First-principles data

Crystal; Case; Theory; Remark; O 1s BE shift (initial state only) vs. mean O BE of the defect-free film [eV]; ΔEB(O 1s, initial state) with respect to the same site in the defect-free cell [eV]
amorphous InGaZnO4; "O atom (bonded to 2 In, 1 Ga and 1 Zn; 3.67 Å from the defect) at an O vacancy (charge 0; the missing O was bonded to 1 In, 1 Ga and 1 Zn; nearest metals In at 1.8 Å, Zn at 1.9 Å, Ga at 2.3 Å, In at 2.9 Å and In at 3.5 Å)"; DFT-r2SCAN; "not checked against measurements; a learned potential made the glass; with the core hole its sign may differ"; 0.69; 0.21
amorphous In-Ga oxide (In:Ga = 1:1); "O atom (bonded to 2 In and 1 Ga; 3.66 Å from the defect) at interstitial H (charge +1; as a hydroxyl; nearest metals In at 2.6 Å, In at 2.7 Å, Ga at 2.8 Å, In at 2.8 Å and Ga at 2.9 Å)"; DFT-r2SCAN; "not checked against measurements; a learned potential made the glass; without the cell's charged background, about 0.2 eV higher per unit of positive charge; with the core hole its sign may differ"; -0.26; 0.20
amorphous oxide with a metal composition of In:Ga:Zn = 2:1:1; "O atom (bonded to 2 In, 1 Ga and 1 Zn; 2.53 Å from the defect) at an O vacancy (charge +2; the missing O was bonded to 2 In and 2 Zn; nearest metals Zn at 1.8 Å, Zn at 2.1 Å, In at 2.3 Å, In at 2.7 Å and Ga at 3.3 Å)"; DFT-r2SCAN; "not checked against measurements; a learned potential made the glass; includes a lasting rearrangement of the glass; without the cell's charged background, about 0.2 eV higher per unit of positive charge; with the core hole its sign may differ"; 0.33; 0.07